| Compound | Symmetry | Theory | Density ρ [g/cm³] | Energy relative to competing phases [meV per atom] | Cohesive energy [eV/atom] |
|---|---|---|---|---|---|
| rhombohedral ordered RaTe0.5Se0.5 | R-3m | r2SCAN+rVV10 | 6.34 | 11 | 4.23 |